First-principles data

| formula | space group | method | remark | ΔH_mix relative to RuSi (Pm-3m) and RuHf (Pm-3m) [meV atom⁻¹] |
|---|---|---|---|---|
| Ru2HfSi | P4/mmm | r²SCAN | doubtful: the cell and its end members may not have kept one structure | -29.02 |